Computed values

| Compound | Space group | Case | Functional | Result | experiment |
|---|---|---|---|---|---|
| orthorhombic GeO5Y2 | Pnma | temperature: 300 | Boltzmann equation in the hybrid HSE06 | average lattice thermal conductivity at room temperature from the Boltzmann transport equation (HSE06) 8.15 W/(m K); lowest principal lattice thermal conductivity (LTC) at room temperature from an HSE06 phonon BTE calculation 6.32 W/(m K); lattice thermal conductivity anisotropy ratio κ_max/κ_min at room temperature (BTE, HSE06) 1.80; average fractional linewidth Γ/ω at room temperature from the HSE06 phonon BTE 2.11 %; fractional contribution of the wave-like channel to κ_ph at room temperature (BTE, HSE06 force constants) 6.59 % | - |
| monoclinic B22P4S3 | C2/m | - | r²SCAN | heat of formation -0.32 eV/atom | - |
| monoclinic Ca4MgSr5Te10 | P2/m | - | r²SCAN | atomic volume 35.2 Å^3/atom | - |
| Na2MgSiS4 | Pc | - | r2SCAN+rVV10 | heat of formation -1.28 eV/atom | - |
| orthorhombic Mg2O4Sn | Cmmm | - | HSE | calculated E_g 4.83 eV | - |
| monoclinic K2Mg3Te4 | Pm | - | r2SCAN+rVV10 | hydrostatic piezoelectric charge coefficient 1.3 pC/N; maximum shear piezoelectric coefficient 27.7 pC/N; largest squared coupling factor of the thickness-shear mode 3.5 % | - |
| GaAl4P5 | Cmc21 | - | HSE | calculated minimum vertical gap between the valence and conduction bands 2.54 eV; calculated band gap including spin-orbit coupling 2.49 eV | - |
| orthorhombic AgBrCl2Tl2 | Pnma | - | r²SCAN | heat of formation -0.94 eV/atom | - |
| orthorhombic Cs2NiTe2 | Pbam | temperature: 600, bands: hse06, carriers: electrons, doping: 21 | strained cells' stresses (r2SCAN+rVV10) | longitudinal elastic modulus (AMSET input) 43 GPa | - |
| rhombohedral O24Te7U | R-3 | - | r²SCAN | mass per unit volume 6.55 g cm⁻³; energy above the lowest-energy combination of other phases 25 meV atom⁻¹; cohesive energy 4.00 eV/atom | - |
| orthorhombic K3OSr (010) | Cmcm | another cut of the same face | r²SCAN | surface formation energy 0.13 J m-2 | - |
| orthorhombic MgGeN2 | Pna21 | - | HSE | magnetization M 0.00 μB per atom | - |
| Ir2Pt6BeSi3 | Cmmm | - | r²SCAN | heat of formation -0.73 eV/atom | - |
| cubic Nb6SnTe | Pm-3 | - | r2SCAN+rVV10 | magnetization M 0.00 μB per atom | - |
| orthorhombic FeO3Tl | Pnma | - | r2SCAN+U | compression modulus 182 GPa | - |
| orthorhombic O3ScY | Ibca | - | HSE | calculated minimum vertical gap between the valence and conduction bands 5.64 eV; calculated band gap including spin-orbit coupling 5.61 eV | O3ScY (amorphous): band gap = 6.0 eV (film) |